r2SCAN with HSE06 band edges run on ceria (CeO2) (Fm-3m), interstitial Cl (remark: a lower state may be missing; r2SCAN misplaces the host's 4f levels; the host's gap may be too narrow) finished: transition level ε(3+/+) measured from the VBM = 0.92 eV, transition level ε(3+/+) measured down from the CBM = 2.71 eV, transition level ε(+/-) measured from the VBM = 1.42 eV, transition level ε(+/-) measured down from the CBM = 2.21 eV
HSE06 run on GeSi3 (P-4m2), Ag on Ge's site, an ordered alloy (remark: less sure for a partly filled d or f shell; this method missed its lab check) finished: transition level ε(+/0) measured from the VBM = 0.27 eV, transition level ε(+/0) measured down from the CBM = 0.65 eV, transition level ε(0/-) measured from the VBM = 0.56 eV, transition level ε(0/-) measured down from the CBM = 0.36 eV
DD-RSH-CAM run on β-Si3N4 (P63/m), interstitial Pt (remark: a lower state may be missing; spin-orbit coupling matters here, and is left out; less sure for a partly filled d or f shell; this method missed its lab check) finished: transition level ε(2+/+) measured from the VBM = 1.51 eV, transition level ε(2+/+) measured down from the CBM = 5.37 eV, transition level ε(+/0) measured from the VBM = 2.63 eV, transition level ε(+/0) measured down from the CBM = 4.25 eV, transition level ε(0/2-) measured from the VBM = 5.02 eV, transition level ε(0/2-) measured down from the CBM = 1.86 eV
DD-r2SCAN run on 4H-SiC (P63mc), In on Si's site, on the hexagonal site of Si, net spin 1 μB at charge 0 and 0 μB at charge -1 finished: transition level ε(0/-) measured from the VBM = 0.54 eV, transition level ε(0/-) measured down from the CBM = 2.96 eV
DD-r2SCAN run on wurtzite GaN (P63mc), Al on Ga's site next to interstitial F, in its lowest form at each charge (remark: not checked against measurements) finished: transition level ε(+/-) measured from the VBM = 0.83 eV, shift per unit pressure of the (+1/-1) defect level measured from the valence band edge, E_T − E_V = -9 meV/GPa, pressure coefficient of E_C − ε(+1/-1) = 47 meV/GPa
r2SCAN run on oxygen interstitial defect in a-In-Zn-O, In/Zn = 1/3, at a site where it rests at charge 0 as a peroxide ion, with O bonded to Zn at 2.06 Å, Zn at 2.06 Å, In at 2.40 Å, and O bonded to Zn at 1.96 Å, Zn at 2.16 Å, Zn at 2.24 Å (remark: a learned potential made the glass; not checked against measurements, and a related check on crystals missed; one site in one model; includes a lasting rearrangement of the glass) finished: transition level ε(0/2-) measured from the VBM = 0.48 eV
HSE06 run on substitutional Os on the W site in freestanding 2H-WS2 monolayer (remark: a charge is only barely stable; such values missed their lab check) finished: transition level ε(2+/+) measured from the VBM = 0.08 eV, transition level ε(2+/+) measured down from the CBM = 2.29 eV, (+2/+1) charge transition level relative to the vacuum level = -6.04 eV
HISS run on zinc-blende GaP, Tc on Ga's site, net spin 1 μB at charge +1 and 0 μB at charge 0 (remark: this method missed its lab check) finished: transition level ε(+/0) measured from the VBM = 0.35 eV, transition level ε(+/0) measured down from the CBM = 2.19 eV
r2SCAN run on HfZrO4 (Pc), W on Hf's site next to a vacancy of Zr, an ordered alloy, in its lowest form at each charge (remark: its two charges lie on unlike sites or axes; not checked against measurements) finished: transition level ε(3-/4-) measured from the VBM = 3.76 eV, shift per unit pressure of the (-3/-4) defect level measured from the valence band edge, E_T − E_V = 15 meV/GPa, pressure coefficient of E_C − ε(-3/-4) = -2 meV/GPa
rev-vdW-DF2 run on substitutional Zn on the Mo site in freestanding 2H-MoTe2 monolayer (remark: such values missed their lab check) finished: transition level ε(+/0) measured from the VBM = 0.04 eV, transition level ε(+/0) measured down from the CBM = 1.07 eV, (+1/0) charge transition level relative to the vacuum level = -5.04 eV, transition level ε(0/-) measured from the VBM = 0.59 eV, transition level ε(0/-) measured down from the CBM = 0.51 eV, (0/-1) charge transition level relative to the vacuum level = -4.49 eV
HSE06 run on o-hafnia (Pca21), O-site vacancy (V(O)), lowest-energy configuration for each charge state (remark: its two charges lie on unlike sites or axes; not checked against measurements) finished: transition level ε(+/0) measured from the VBM = 3.88 eV, shift per unit pressure of the (+1/0) defect level measured from the valence band edge, E_T − E_V = -7 meV/GPa, pressure coefficient of E_C − ε(+1/0) = 16 meV/GPa
HSE06 run on InAl7N8 (Cm), Cr on Al's site, an ordered alloy, on the 4b site with 4 N neighbours at a mean 1.89 Å (remark: less sure for a partly filled d or f shell; the host's gap may be too narrow; this method missed its lab check) finished: transition level ε(+/0) measured from the VBM = 2.26 eV, transition level ε(+/0) measured down from the CBM = 2.29 eV, transition level ε(0/-) measured from the VBM = 3.61 eV, transition level ε(0/-) measured down from the CBM = 0.94 eV
r2SCAN with HSE06 band edges run on C (Fd-3m), Cu on C's site (remark: less sure for a partly filled d or f shell; the host's gap may be too narrow; this method missed its lab check) finished: transition level ε(+/0) measured from the VBM = 1.07 eV, transition level ε(+/0) measured down from the CBM = 4.22 eV, transition level ε(0/-) measured from the VBM = 2.89 eV, transition level ε(0/-) measured down from the CBM = 2.41 eV, transition level ε(-/2-) measured from the VBM = 4.14 eV, transition level ε(-/2-) measured down from the CBM = 1.16 eV
r2SCAN+rVV10 run on intralayer Ti interstitial in free-standing monolayer 1T-HfS2 (remark: a carrier spreads over the cell; the same atoms are lower as another defect; such values missed their lab check) finished: transition level ε(+/0) measured from the VBM = 1.42 eV, transition level ε(+/0) measured down from the CBM = 0.21 eV, (+1/0) charge transition level relative to the vacuum level = -5.29 eV
r2SCAN with HSE06 band edges run on α-Ga2O3 (R-3c), Pd on Ga's site (remark: less sure for a partly filled d or f shell; the host's gap may be too narrow) finished: transition level ε(+/0) measured from the VBM = 2.97 eV, transition level ε(+/0) measured down from the CBM = 1.67 eV, transition level ε(0/-) measured from the VBM = 3.47 eV, transition level ε(0/-) measured down from the CBM = 1.17 eV
G0W0@r2SCAN + r2SCAN relaxation energies run on aluminum nitride, H interstitial (H(i)) (remark: the host's gap may be too narrow; not converged with the cell's size; not checked against measurements) finished: transition level ε(+/-) measured from the VBM = 3.52 eV